Simulation summary

Formula  Space group  System  Functional  Remark  Electron band mass [m_e]  observed
Ga2SeS  P63mc  -0.75% biaxial strain in the (0001) plane  revPBE+D3  -  0.16  -
PbHfO₂S  P4/mmm  pressure: 10 GPa  PBE  -  0.17  -
tungstenite (WS₂)  P6₃/mmc  -  LDA (VWN)  -  0.52  -
Ba2ZrSnO6  P4/mmm  -  PBEsol  -  0.38  -
La5LuO9  Cm  -  PBEsol  -  1.54  -
LiLa2FeO6  R-3  +1.2% biaxial strain in the (0001) plane  PBEsol  -  1.13  -
cubic BaTiO₃  Pm-3m  pressure: 4.5 GPa  PBEsol  -  0.54  BaTiO3 (phase not stated) at ambient pressure: electron mass 10 m_e (smallest effective mass, slightly oxygen-deficient)
Ga₅AlP₅As  Cm  pressure: 1.5 GPa  PBE  doubtful  0.24  -